Calculated properties

Formula	System	Theory	Remark	Result
isolated Lu⁰–Pb⁰ atom pair	zero of energy at infinitely separated atoms, lowest electronic state obtained	scalar-relativistic CCSD(T)	not checked against measurements; lacks spin-orbit coupling, which matters here	pair interaction energy at an interatomic distance of 2 Å 4.819 eV; pair interaction energy at an interatomic distance of 2.2 Å 0.999 eV; pair interaction energy at an interatomic distance of 2.4 Å -0.823 eV; pair interaction energy at an interatomic distance of 2.6 Å -1.699 eV
an isolated pair of neutral Os and Tl atoms	lowest electronic state found, relative to the separate atoms	scalar-relativistic ωB97M-V	not checked against measurements; lacks spin-orbit coupling, which matters here	pair interaction energy at an interatomic distance of 2 Å 3.359 eV; pair interaction energy at an interatomic distance of 2.2 Å 0.087 eV; pair interaction energy at an interatomic distance of 2.4 Å -1.276 eV
isolated Ta⁰–Pb⁰ atom pair	zero of energy at infinitely separated atoms, lowest electronic state obtained	scalar-relativistic Hartree-Fock	not checked against measurements	pair interaction energy at an interatomic distance of 0.45 Å 7887.1 eV; pair interaction energy at an interatomic distance of 0.5 Å 5497.9 eV; pair interaction energy at an interatomic distance of 0.6 Å 2826.4 eV; pair interaction energy at an interatomic distance of 0.7 Å 1572.6 eV; pair interaction energy at an interatomic distance of 0.8 Å 916.5 eV; pair interaction energy at an interatomic distance of 0.9 Å 554.8 eV
isolated Re⁰–Tl⁰ atom pair	zero of energy at infinitely separated atoms, lowest electronic state obtained	scalar-relativistic r2SCAN	not checked against measurements	pair interaction energy at an interatomic distance of 0.45 Å 7973.9 eV; pair interaction energy at an interatomic distance of 0.5 Å 5541.8 eV; pair interaction energy at an interatomic distance of 0.6 Å 2857.0 eV; pair interaction energy at an interatomic distance of 0.7 Å 1590.3 eV; pair interaction energy at an interatomic distance of 0.8 Å 924.8 eV; pair interaction energy at an interatomic distance of 0.9 Å 556.6 eV
isolated Tc⁰–Re⁰ atom pair	zero of energy at infinitely separated atoms, lowest electronic state obtained	scalar-relativistic LDA	not checked against measurements	pair interaction energy at an interatomic distance of 0.35 Å 10712.2 eV; pair interaction energy at an interatomic distance of 0.4 Å 7332.3 eV; pair interaction energy at an interatomic distance of 0.45 Å 5104.4 eV; pair interaction energy at an interatomic distance of 0.5 Å 3593.9 eV; pair interaction energy at an interatomic distance of 0.6 Å 1915.1 eV; pair interaction energy at an interatomic distance of 0.7 Å 1091.7 eV